Computed values

Within G0W0@ωB97X-D3(BJ)//ωB97X-D3(BJ), gaseous IBr (name: iodine monobromide) (remark: not checked against measurements) is found to have an IE of occupied level 4, numbered from the top with degenerate levels merged of 21.4 eV and an IE of occupied level 5, numbered from the top with degenerate levels merged of 25.3 eV.

Within G0W0@ωB97X-D3(BJ)//ωB97X-D3(BJ), gaseous BOF (name: fluorooxoboron) (remark: not checked against measurements) is found to have an IE of occupied level 4, numbered from the top with degenerate levels merged of 21.2 eV, an IE of occupied level 5, numbered from the top with degenerate levels merged of 31.2 eV and an IE of occupied level 6, numbered from the top with degenerate levels merged of 40.5 eV.